Calculated properties

MS-PBEl predicts that SbGaO3 in Pnma (remark: doubtful) has a directionally averaged hole effective mass (harmonic mean) of 2.358 m_0.

HSE03 predicts that tetragonal MoCo₄Al₅ in #123 ((001) biaxial strain, ε = +2.4%) has a calculated bandgap of 0.00 eV.

AM05 gives tetragonal LaBiAl₂O₆ in #123 (in the LaLuAl₂O₆ lattice) a calculated bandgap of 3.09 eV.

PBEsol predicts that Cd2LaPt in Cmcm (remark: without LO-TO splitting) has an ω_max(Γ) of 146 cm-1.

PET-OMat-S (machine-learned potential) gives trigonal Ge₃Sn₈C in #156 a mean atomic volume of 29.9 Å³ per atom.

HSE06 gives Heusler UNi₂In a calculated bandgap of 0.00 eV. Measurements on it find a band gap of 0 eV (MnCu2Al type, a metal, no gap).

LDA predicts that cubic MgYIr₄ in #216 has an electronic DOS in a window of about ±0.2 eV centered on the Fermi energy of 0.892 states/eV per atom, a VRH shear modulus G of 82.69 GPa, a VRH-averaged elastic modulus E of 222.4 GPa, an elastic tensor component C11 of 308.4 GPa, an elastic tensor component C12 of 203.5 GPa and an elastic tensor component C44 of 112.2 GPa.

PBEsol gives beta-Si₃N₄ (uniaxial strain ∥ [0001]: -2.4%, transverse dimensions constant) a mean distance to the closest neighbouring atom of 1.721 Å, a distance from nitrogen to the closest atom in its first coordination shell of 1.720 Å and a largest N–ligand distance in the first coordination shell of 1.733 Å.